DFT results

According to PET-OMat-S (machine-learned potential), TaNb<sub>3</sub>V<sub>6</sub>Al<sub>2</sub> (R3m) has a compression modulus of 169 GPa.
According to r2SCAN meta-GGA, TiTa<sub>2</sub>W<sub>3</sub> (Cmm2) (remark: doubtful) has a resistivity ρ at 300 K of 31.2 uOhm cm.